r2SCAN run on monoclinic AlIn₅P₄Sb₂ [Cm, monoclinic] finished: ρ = 4.858 g/cm^3, average nearest-neighbor distance ⟨dNN⟩ = 2.546 angstrom, lattice constant a = 15.90 angstrom, b lattice parameter = 4.252 angstrom, unit cell dimension c = 10.19 angstrom, conventional unit cell angle β = 106.0 degrees
PBEsol run on monoclinic MgRh₆Pd [C2/m, monoclinic] finished: ρ = 11.13 g/cm^3, average nearest-neighbor distance ⟨dNN⟩ = 2.686 angstrom, lattice constant a = 8.528 angstrom, b lattice parameter = 3.830 angstrom, unit cell dimension c = 7.660 angstrom, conventional unit cell angle β = 116.8 degrees